Computed values

Crystal; Symmetry; System; Method; Result
monoclinic ZrO2; P21/c; +0.75% uniaxial strain along [010]; GGA-PBEsol; "largest Zr–ligand distance in the first coordination shell 2.255 angstrom; mean strain normal to the load axis -0.355 %"
ZrTiSiGe; Pm; -1.5% biaxial strain in the (001) plane; GGA-PBEsol; "largest Zr–ligand distance in the first coordination shell 2.910 angstrom; strain perpendicular to the (001) plane 1.420 %"
ZrW2MoN4; P2/m; -0.8% uniaxial strain along [100]; GGA-PBEsol; "largest Zr–ligand distance in the first coordination shell 2.253 angstrom; mean strain normal to the load axis 0.222 %"
Hf3Zr2C2N3; Cm, no. 8; +1.5% biaxial strain in the (100) plane; GGA-PBE; "largest Zr–ligand distance in the first coordination shell 2.386 angstrom; strain perpendicular to the (100) plane -0.790 %"
ZrWS4; P2/m, no. 10; at 0.5 GPa; rev-vdW-DF2; "largest Zr–ligand distance in the first coordination shell 2.545 angstrom; relative volume variation -1.183 %"
ZrCoH3; Cmcm, no. 63; -; GGA-PBE; largest Zr–ligand distance in the first coordination shell 2.241 angstrom
HfZr2TiO8; Pmm2; at 2.5 GPa; DFT-LDA; "largest Zr–ligand distance in the first coordination shell 2.405 angstrom; relative volume variation -1.235 %"
Hf2ZrTiS8; P2/m, no. 10; +1.5% uniaxial strain along [010]; PBE+D3(BJ); "largest Zr–ligand distance in the first coordination shell 2.557 angstrom; mean strain normal to the load axis -0.258 %"
PbZrO3; Amm2, no. 38; +1% biaxial strain in the (001) plane; GGA-PBEsol; "largest Zr–ligand distance in the first coordination shell 2.200 angstrom; strain perpendicular to the (001) plane -0.955 %"
ZrHf3Si4; Pm, no. 6; +2.4% biaxial strain in the (001) plane; GGA-PBE; "largest Zr–ligand distance in the first coordination shell 2.904 angstrom; strain perpendicular to the (001) plane -1.873 %"
ZrNb2TaSi8; C222; +3.6% biaxial strain in the (001) plane; r²SCAN; "largest Zr–ligand distance in the first coordination shell 3.337 angstrom; strain perpendicular to the (001) plane -1.728 %"
Zr2Br3Cl5; P1; -1% biaxial strain in the (001) plane; PBE+D3(BJ); "largest Zr–ligand distance in the first coordination shell 2.821 angstrom; strain perpendicular to the (001) plane 0.865 %"